Calculated properties

OsFeNi6 [C2/m], +3% biaxial strain in the (001) plane
functional: DFT (PBE)
V/N: 12 Å³ per atom

ordered Cd0.5Hg0.5Se [P3m1, No. 156], biaxially strained by -0.5% in the (0001) plane
functional: Stillinger-Weber (force field)
V/N: 28 Å³ per atom